DFT results

formula; system; method; remark; Arrhenius activation energy for desorption of the gaseous product at 250 °C [eV]; log10 of the first-order rate constant for desorption of the gaseous product in s⁻¹ at 250 °C
amorphous SiO₂ with 4.1 OH/nm²; reaction O-H* + Si(NCO)4 → O-Si(NCO)3* + HNCO, 10 Pa gas pressure, 1.45 nm² cell; transition-state theory on ωB97M-V//r2SCAN+rVV10; "not checked against measurements; one patch of a glass that a learned potential made; the slab has a lower form"; 0.46; 12.4